First-principles data

| formula | symmetry | system | method | remark | result |
|---|---|---|---|---|---|
| Si(CH<sub>3</sub>)<sub>2</sub>(OC(CH<sub>3</sub>)(CHC(CH<sub>3</sub>)(O)))* → acac* + Si(CH<sub>3</sub>)<sub>2</sub>* on Ni(111) | - | acac: acetylacetonate | rev-vdW-DF2 | - | d(O–Si) at the transition state for the bond being cleaved 2.49 Å; TS imaginary mode frequency with a frozen slab (absolute value) 90 cm-1; q<sub>Bader</sub>(ads) at the TS -0.48 e; change in forward activation energy on including zero-point energy -0.05 eV |
| gaseous PMe3 | - | name: trimethylphosphine | ωB97M-V//ωB97X-D3(BJ) | - | cation relaxation energy (E<sub>relaxed</sub> − E<sub>neutral</sub> geometry) -0.72 eV |
| the aqueous equilibrium [Cd(H2O)7]²⁺ + C3H4N2 ⇌ [Cd(C3H4N2)(H2O)5]²⁺ + 2 H2O | - | ligand, in any protonation state: pyrazole | ωB97M-V/SMD//B3LYP-D4 with 12 explicit outer waters | this method missed its lab check; the method's mean absolute error on like measurements is 1.8 log units | lg K for complex formation at 25 °C 3.2; standard Gibbs energy of reaction (Δ<sub>r</sub>G°) at 25 °C -18.1 kJ/mol |
| aniline adsorbed on bare β-Ga2O3(010) | - | associative (non-dissociative) adsorption at 0.73 nm⁻² | ωB97M-V//r2SCAN+rVV10 | the surface is metastable, as it has a lower form | E<sub>slab</sub>+ads − E<sub>slab</sub> − E<sub>ads</sub>,free -2.34 eV |
| free-standing HfO<sub>2</sub> slab (parent phase: tetragonal P42/nmc, orientation: (110), cation layers: 6) | - | top and bottom surfaces each with 2 O swapped for as many NH per 26 Å², Miller indices of the 3.6 × 3.6 × 5.2 Å cell | LDA on r2SCAN+rVV10 geometries | not checked against measurements; it may have no barrier to the lower form; only metastable | surface energy per unit area (mean of both faces, relative to the crystal and free NH3 and H2O at 0 K) 3.36 J/m²; E<sub>form</sub> referenced to monoclinic P21/c bulk and free molecular NH<sub>3</sub> and H<sub>2</sub>O at 0 K 1023.4 meV per cation |
| amorphous hydrogenated carbon (a-C:H) containing 36 at.% hydrogen (C<sub>96</sub>H<sub>54</sub> model) | - | one H2 molecule, static structure, most stable location in one simulation box, center-to-nearest-atom distance in undisturbed glass: 2.41 Å, shortest H···H contact: 2.23 Å | r2SCAN+rVV10 | the glass is a bond-switching model | highest harmonic normal-mode frequency of the gas species with the glass network fixed 4320 cm-1; harmonic wavenumber ν̃ of the 2nd highest guest mode in a rigid glass matrix 360 cm-1; 3rd largest harmonic wavenumber of the guest species with the host immobilized 330 cm-1; 4th highest harmonic frequency of the guest (host atoms fixed) 230 cm-1; 5th highest harmonic frequency of the guest (host atoms fixed) 170 cm-1; 6th highest harmonic frequency of the guest (host atoms fixed) 170 cm-1 |
| gas-phase dissociative ionization e⁻ + SiCpMe2 → SiCpMe⁺ + CH3 + 2 e⁻ | - | - | ωB97M-V//ωB97X-D3(BJ) | not checked against measurements | thermochemical onset at 0 K 9.14 eV |
| wurtzite GaN with Sc on 25% of the cation sites | - | (0001) film at +1% biaxial strain, one quasi-random Ga36Sc12N48 cell | r2SCAN | not checked against measurements | lattice parameter a 3.306 Å; cell length c 5.161 Å |
| NH<sub>3</sub> adsorbed on the clean Ag(111) surface | - | associative (non-dissociative) adsorption at 0.87 nm⁻² | r2SCAN+rVV10 | - | Q<sub>Bader</sub>(adsorbate), net 0.09 e; work function shift upon adsorption -0.71 eV |
| selenium-doped InP (F-43m) with a dopant concentration of 7.3×10²⁰ atoms/cm³ (3.7% of the phosphorus replaced) | - | ordered doping with neutral centers, lattice parameters constrained to undoped r2SCAN+rVV10 values, excluding spin-orbit coupling | LAK on r2SCAN geometries | the same calculation in HSE06 missed its lab check | calculated band-gap change ΔE<sub>g</sub> for jellium electron doping of the pure host to the same carrier concentration -0.006 eV |
| Si-N cleavage reaction in the SiN_x wet etch by aqueous H<sub>3</sub>PO<sub>4</sub> (model cluster Si(NH<sub>2</sub>)<sub>2</sub>F-NHSiH<sub>3</sub>) | - | 1 further explicit water, etchant at 1 mol/L, associative path | PBE0-D3(BJ)/SMD//B3LYP-D4 | this method missed its lab check; the change with temperature is unreliable; probably overstates the barrier, as another protonated group would leave first; ωB97M-V's Si-N barriers are far below those from measured etch rates | common logarithm of the transition-state theory (TST) rate per bond per second in 1 molar etchant at 80 °C 8.0; common logarithm of the transition-state theory (TST) rate per bond per second in 1 molar etchant at 160 °C 8.8 |
| VF<sub>5</sub> (vanadium pentafluoride) | No. 62 | - | RPBE//rev-vdW-DF2 | not checked against measurements; has imaginary modes | harmonic formation enthalpy at 298 K relative to solid V and gaseous F<sub>2</sub> at 1 bar -2.612 eV/atom |
| clean RuAl(110) | - | C atom (bonded to 3 H and C; 3.3 Å above the adsorbate-free surface's top heavy atom; one of 3 alike) of intact adsorbed Si(OEt)4, 1.00 nm⁻² coverage | PBEsol ΔSCF on r2SCAN+rVV10 geometries | not checked against measurements; at best metastable, as a reacted form is lower | core-level C 1s binding-energy shift (relative to C bonded to 3 H and C in gaseous Si(OEt)4, after adding the adsorbate-free surface's work function) -0.91 eV |
| Si (Fd-3m) with Bi on 0.781% of the Si sites (3.9×10²⁰ cm⁻³) | - | periodic array of neutral dopants, at the undoped r2SCAN lattice, no spin-orbit coupling | HSE06 on r2SCAN geometries | this method missed its lab check | electron effective mass from the plasma frequency (undoped host, rigid bands, same n) 0.333 m0; unscreened free-carrier plasma energy from rigid filling of the undoped host's conduction bands to the same electron concentration 1.27 eV |
| gas-phase reaction CuCp(PH3) → CuCp + PH3 | - | - | a collision-limit estimate on ωB97M-V//PBE0-D3(BJ) | not checked against measurements | upper bound on log10(k∞/s⁻¹) at 200 °C -0.1; upper bound on log10(k∞/s⁻¹) at 300 °C 3.1; upper bound on log10(k∞/s⁻¹) at 400 °C 5.3 |
| a C vacancy near the interface of SiO2 on the polar faces of 4H-SiC | - | 0.6 Å into the 4H-SiC from interface 2, the C face, (000-1), of 4H-SiC against SiO2, at a site bonded to 4 Si | r2SCAN | one site in one model; the defect moves or rebonds away from this site; the same calculation in HSE06 missed its lab check | (+2/+1) charge transition level above the VBM of 4H-SiC 0.94 eV; (+1/0) charge transition level above the VBM of 4H-SiC 1.59 eV |